DFT results

bismuth molybdenum oxide Bi2MoO6 (#64)
functional: an optimally tuned hybrid (PBE-based)
short-range HFX fraction αSR (tuned): 14.3 %
WF spread Ω for the orbital used to tune the hybrid: 1.66 Å²